We ran HSE06 ΔSCF on r2SCAN+rVV10 geometries on a surface O atom (bonded to 3 Zr, and to Ti of the adsorbate; 1.1 Å below the adsorbate-free surface's top heavy atom) beside reacted Ti(OiPr)4 (split into C9H21O3Ti (on O and Zr) and C3H7O (on Zr)) on pristine monoclinic ZrO2(-111) (0.56 nm⁻² coverage) (remark: its lab check passed, but had no case like this; other products may be lower) and found that its BE(O 1s) relative to E_vac of the surface prior to adsorption (single-line experimental calibration) is 535.24 eV and its ΔE_B(O 1s) relative to the substrate line is 0.07 eV. We ran HSE06 ΔSCF on r2SCAN+rVV10 geometries on an O atom (bonded to C and Hf, and to Si of the surface) of intact adsorbed Hf(OMe)4 on a-SiO2 (4.1 F/nm²) (0.69 nm⁻² coverage) (remark: its lab check passed, but had no case like this; one small patch, and a learned potential made the glass; the surface is metastable, as it has a lower form; at best metastable, as a reacted form is lower) and found that its BE(O 1s) relative to E_vac of the surface prior to adsorption (single-line experimental calibration) is 539.05 eV and its ΔE_B(O 1s) relative to the substrate line is 0.25 eV. When an O atom (bonded to C and Hf, and to Al of the surface) of intact adsorbed Hf(OiPr)4 on amorphous Al2O3 with 7.2 OH per nm² (coverage 0.45 per nm²) is calculated with r2SCAN ΔSCF on r2SCAN+rVV10 geometries (remark: its lab check passed, but had no case like this; one small patch, and a learned potential made the glass; the surface is metastable, as it has a lower form), the BE(O 1s) relative to E_vac of the surface prior to adsorption (single-line experimental calibration) is 536.28 eV, the ΔE_B(O 1s) relative to the substrate line is 0.25 eV, the O 1s BE shift from the substrate line (initial-state part only) is 0.18 eV and the final-state term of ΔE_B(O 1s) relative to the substrate peak is 0.07 eV. We ran r2SCAN ΔSCF on r2SCAN+rVV10 geometries on a surface O atom (bonded to 3 Hf; 3.9 Å below the adsorbate-free surface's top heavy atom) beside reacted SiMe2Cl2 (split into C2H6ClSi (on O) and Cl (on Hf)) on amorphous HfO2 with 6.7 OH groups/nm² (0.84 nm⁻² coverage) (remark: its lab check passed, but had no case like this; one small patch, and a learned potential made the glass; other products may be lower) and found that its BE(O 1s) relative to E_vac of the surface prior to adsorption (single-line experimental calibration) is 534.18 eV, its ΔE_B(O 1s) relative to the substrate line is -0.17 eV, its O 1s BE shift from the substrate line (initial-state part only) is -0.25 eV and its final-state term of ΔE_B(O 1s) relative to the substrate peak is 0.08 eV.